When Re4Fe2PtNi3 (space group P4mm) is calculated with DFT-LDA (remark: doubtful: it includes the strain energy of another functional's geometry), the E$_f$ is 0.1 eV/atom.
We ran LDA (VWN) on tetragonal Ni$_5$Mn$_4$ (space group I4/mmm) (+3% equibiaxial strain in (001)) (remark: not the ground state) and found that its near-Fermi-level density of states (DOS, window half-width ≈ 0.2 eV) is 1.140 states/eV per atom, its electron spin polarization in an energy window around E$_F$ is 40.01 % and its maximum local spin moment is 2.715 μB.
When trigonal Ca$_3$Al$_3$Si$_2$NbO$_{14}$ (space group P321) is calculated with WC (remark: doubtful), the harmonic average of the effective mass of holes over crystal directions is 3.024 m0.
We ran BEEF-vdW on trigonal Co$_2$Fe$_3$ (space group P$\bar{3}$m1) (-4.5% biaxial (0001) strain at constant perpendicular cell length) and found that its near-Fermi-level density of states (DOS, window half-width ≈ 0.2 eV) is 0.667 states/eV per atom, its electron spin polarization in an energy window around E$_F$ is -48.13 % and its maximum local spin moment is 2.657 μB.
When triclinic C$_6$H$_8$B$_2$O$_4$ (space group P$\bar{1}$) (+1.2% equibiaxial strain in (010)) is calculated with rVV10, the calculated direct gap E$_g$,dir is 3.282 eV.
When cyclododecasulfur (sulfur) (-3% equibiaxial strain in (001)) is calculated with r²SCAN+D3(BJ), the elastic strain energy is 4.708 meV/atom and the ⟨σ$_∥$⟩ (tension positive) is -0.944 GPa.
When tetragonal AlB$_4$N$_5$ (space group I$\bar{4}$m2) (-1% equibiaxial strain in (100)) is calculated with PET-MAD-S 1.6+D3(BJ) (machine-learned potential), the mean atomic volume is 7 Å³/atom.
We ran r2SCAN meta-GGA on tetragonal MgPb$_3$S$_4$ (space group P4/mmm) and found that its E$_f$ is -0.8 eV/atom.